Compound; Symmetry; System; Method; Result
hexagonal CsBa2AsCl2; P-6m2; +2.25% strain applied along the [11-20] axis; GW (G0W0@PBE); computed minimum direct band gap 1.727 eV
tetragonal CsAgPb2I6; P4/mmm; -; LDA; average electron effective mass 0.35 mₑ
orthorhombic lead metastannate; Amm2; uniaxial ε_[001] = -3%, ε⊥ = 0; PBE; "average nearest-neighbor distance 2.108 Å; distance from tin to the closest atom in its first coordination shell 2.020 Å; maximum distance from Sn to its first-shell neighbors 2.095 Å"
Ga3PSb2; P3m1; at 1.5 GPa; PBE; "a-axis length 4.177 Å; c-axis length 20.70 Å; theoretical density 5.134 g/cm³; average nearest-neighbor distance 2.523 Å; distance from antimony to the closest atom in its first coordination shell 2.601 Å; maximum distance from Sb to its first-shell neighbors 2.679 Å"